{"formula": "BaGeWO6", "sg": "P-31c", "xc": "r²SCAN", "formation energy [eV/atom]": -2.44}
{"formula": "Au3PtCa2Ge4", "sg": "P-4m2", "xc": "r²SCAN", "formation energy [eV/atom]": -0.52}
{"formula": "Pd9ScSb2", "sg": "P4/mmm", "xc": "r²SCAN", "formation energy [eV/atom]": -0.54}
{"formula": "Ac2GeMoO8", "sg": "I-4", "xc": "r²SCAN", "formation energy [eV/atom]": -2.87}
{"formula": "ScNi4Rh", "sg": "F-43m", "xc": "r²SCAN", "formation energy [eV/atom]": -0.31}
{"formula": "MgCa2BaCl8", "sg": "P2/m", "xc": "r2SCAN+rVV10", "formation energy [eV/atom]": -2.65}
{"formula": "GdTbAg2Te4", "sg": "Cmm2", "xc": "r2SCAN+rVV10", "formation energy [eV/atom]": -1.07}
{"formula": "NiCuGeS4", "sg": "Imma", "xc": "r²SCAN", "formation energy [eV/atom]": -0.41}
{"formula": "Zn7PdBa2", "sg": "P-4m2", "xc": "r²SCAN", "formation energy [eV/atom]": -0.27}
{"formula": "Sn2AlLa", "sg": "P4/mmm", "xc": "r²SCAN", "formation energy [eV/atom]": -0.47}
{"formula": "Co5NbSc4", "sg": "P4/mmm", "xc": "r²SCAN", "formation energy [eV/atom]": -0.27}
{"formula": "HfCaGeO5", "sg": "C2/c", "xc": "r²SCAN", "formation energy [eV/atom]": -3.01}
{"formula": "Sr2ScPd4Sn3", "sg": "P-4m2", "xc": "r²SCAN", "formation energy [eV/atom]": -0.79}
{"formula": "Nd2Fe17N3", "sg": "R-3m", "xc": "r²SCAN", "formation energy [eV/atom]": -0.24}
{"formula": "Al3Pd2La5", "sg": "Cmcm", "xc": "r²SCAN", "formation energy [eV/atom]": -0.59}
{"formula": "Cr3ZnNa4O8", "sg": "R-3m", "xc": "r2SCAN+U", "formation energy [eV/atom]": -2.09}
{"formula": "Pu2OBr8", "sg": "Immm", "xc": "r2SCAN+rVV10", "formation energy [eV/atom]": -1.37}
{"formula": "BaAgTlI4", "sg": "P21/m", "xc": "r2SCAN+rVV10", "formation energy [eV/atom]": -1.15}
{"formula": "In4Rh5Fe", "sg": "P4/mmm", "xc": "r²SCAN", "formation energy [eV/atom]": -0.45}
{"formula": "Tl5AtCl4", "sg": "C2/m", "xc": "r2SCAN+rVV10", "formation energy [eV/atom]": -1.05}
{"formula": "CsMnGa2(PO4)3·2H2O", "sg": "C2/c", "xc": "r2SCAN+U", "formation energy [eV/atom]": -2.15}
{"formula": "ZrPt2Ge", "sg": "Cmcm", "xc": "r²SCAN", "formation energy [eV/atom]": -0.95}
{"formula": "LiCr2P3O12", "sg": "Cc", "xc": "r2SCAN+U", "formation energy [eV/atom]": -2.33}
{"formula": "Rh3ScY2", "sg": "P4/mmm", "xc": "r²SCAN", "formation energy [eV/atom]": -0.92}
{"formula": "GaZrMoO6", "sg": "P42nm", "xc": "r2SCAN+U", "formation energy [eV/atom]": -2.59}
{"formula": "Ni3VSb2P6O24", "sg": "R3", "xc": "r2SCAN+U", "formation energy [eV/atom]": -2.04}
{"formula": "OsKBr6", "sg": "R-3m", "xc": "r2SCAN+rVV10", "formation energy [eV/atom]": -0.66}
{"formula": "Pt3Co2Cr", "sg": "Cmmm", "xc": "r²SCAN", "formation energy [eV/atom]": -0.22}
{"formula": "Ba8P4OF2", "sg": "I4/mmm", "xc": "r2SCAN+rVV10", "formation energy [eV/atom]": -2.02}
{"formula": "InHfAg2", "sg": "Fm-3m", "xc": "r²SCAN", "formation energy [eV/atom]": -0.05}
{"formula": "Bi2GaNi7As2", "sg": "I4/mmm", "xc": "r²SCAN", "formation energy [eV/atom]": -0.16}
{"formula": "EuCuF6", "sg": "R-3", "xc": "r²SCAN", "formation energy [eV/atom]": -2.77}